{"formula": "SnSe (stannous selenide)", "case": "film, in (110) orientation,, approx. thickness 8 Å, S instead of the outermost Se", "xc": "AM05", "electron affinity [eV]": 3.70}
{"formula": "NiAuSn₄", "sg": "P4/mmm, No. 123", "xc": "PET-OMat-S (machine-learned potential)", "remark": "without LO-TO splitting", "top optical phonon [cm⁻¹]": 145}
{"formula": "KSnFI2", "sg": "P21/m", "case": "sheet, 1 layer", "xc": "DFT (LDA)", "hole mass (harmonic mean over directions) [m_e]": 0.668}
{"formula": "Mg3In", "sg": "P63/mmc", "case": "Ge substituting for In, 1 in 12", "xc": "DFT (PBEsol)", "density of states within about 0.4 eV of the Fermi level [states/eV per atom]": 0.431}
{"formula": "Y5Ge3", "sg": "P63/mcm", "case": "Sb substituting for Ge, 1 in 12", "xc": "hybrid DFT (HSE06)", "substitution energy [eV]": -0.42}
{"formula": "SrB₂NbO₆", "sg": "R3̄, No. 148", "xc": "DFT (r2SCAN)", "density of states within about 0.4 eV of the Fermi level [states/eV per atom]": 0.679}
{"formula": "Sc₆Zn₅Si", "sg": "Cmmm, No. 65", "xc": "DFT (PBEsol)", "density of states within about 0.4 eV of the Fermi level [states/eV per atom]": 0.723}
{"formula": "TaNb2W8", "sg": "C2/m", "case": "(001) surface, 6.9 Å film", "xc": "DFT (r2SCAN)", "mean distance to the nearest neighbour [Å]": 2.638, "distance between the film's outermost nuclei [Å]": 5.785, "shortest distance between two atoms [Å]": 2.569}
{"formula": "TaRh (0 0 1)", "sg": "P2/m, No. 10", "case": "4.5 Å thick layer", "xc": "TM", "density of states within about 0.2 eV of the Fermi level [states/eV per atom]": 1.261}
{"formula": "Sr2SbBr", "sg": "I41/amd", "case": "(101) surface, 11.6 Å film", "xc": "hybrid DFT (HSE06)", "mean distance to the nearest neighbour [Å]": 3.175, "distance between the film's outermost nuclei [Å]": 10.08, "shortest distance between two atoms [Å]": 3.081}
{"formula": "CaYPt₄Sn₂", "sg": "P6̄m2, No. 187", "case": "Au on the Pt site (next to 3 Ca, 4 Pt, 3 Sn and 1 Y), sublattice concentration 1/16", "xc": "AM05", "remark": "doubtful: it includes the strain energy of another functional's geometry", "substitution energy [eV]": 0.30}
{"formula": "RuRh₅Ni₂", "sg": "I4/mmm, No. 139", "case": "Ag on the Ru site, sublattice concentration 1/4", "xc": "r2SCAN+rVV10", "density of states within about 0.4 eV of the Fermi level [states/eV per atom]": 1.006, "spin polarisation near the Fermi level [%]": -15.53, "net spin moment of the cell [μB]": 21.38, "largest spin moment on one atom [μB]": 1.333}
{"formula": "Cr₃CoTe₄Br₄", "sg": "P1, No. 1", "xc": "optB88-vdW", "net moment [μB per atom]": 0.75}
{"formula": "Mg9InGa2", "sg": "P4/mmm", "case": "Ge substituting for Ga, 1 in 8", "xc": "DFT (LDA)", "remark": "doubtful: it includes the strain energy of another functional's geometry", "substitution energy [eV]": 0.00}
{"formula": "CuSO₄ (cupric sulfate)", "case": "nanosheet", "xc": "hybrid DFT (HSE06)", "computed gap between filled and empty levels [eV]": 3.483, "largest spin moment on one atom [μB]": 0.751}
{"formula": "Y-124 (Y124)", "case": "Li on the Cu site (site 1 of 2), doped with 25% lithium", "xc": "HSE12s", "density of states within about 0.4 eV of the Fermi level [states/eV per atom]": 0.099}
{"formula": "FrLuSe₂ (112̄0)", "sg": "R3̄m, No. 166", "case": "10.3 Å thick layer", "xc": "DFT (r2SCAN)", "computed band gap [eV]": 2.10}
{"formula": "Ni₇Al", "sg": "Fm3̄m, No. 225", "case": "Cd on the Al site, sublattice concentration 1/4", "xc": "PBEsol+DMFT", "largest lasting moment of a d shell in the paramagnet [μB]": 0.239, "largest instantaneous moment of a d shell [μB]": 1.052}
{"formula": "SrCu2AsSb", "sg": "P4/nmm", "case": "Bi substituting for Sb, 1 in 8", "xc": "DFT (PBEsol)", "substitution energy [eV]": 0.56}
{"formula": "Sc2MnRh3", "sg": "P-3m1", "case": "(11-20) surface, 8.8 Å film", "xc": "hybrid DFT (HSE06)", "remark": "doubtful: it includes the strain energy of another functional's geometry", "surface energy [J/m²]": 1.91}
{"formula": "MgLaIrSi2", "sg": "I-4m2", "case": "(100) surface, 6.2 Å film", "xc": "vdW-DF2", "remark": "doubtful: it includes the strain energy of another functional's geometry", "surface energy [J/m²]": 1.25}
{"formula": "YLuGe₂O₇", "sg": "C2, No. 5", "xc": "DFT (PBEsol)", "bulk modulus [GPa]": 130}
{"formula": "Sc2VAsO8", "sg": "I-4m2", "xc": "TPSS", "median energy of the optical transitions [eV]": 6.829}
{"formula": "Sn2Ge3Se4Te", "sg": "Cm", "case": "(010) surface, 8.2 Å film", "xc": "DFT (r2SCAN)", "electron affinity [eV]": 3.94}